Computed values

CdYCsCl$_{6}$ (P312); PBEsol; CBM effective mass 0.74 m0
AgNa$_{2}$AsS$_{4}$ (I$\bar{4}$); r2SCAN; formation enthalpy -0.66 eV per atom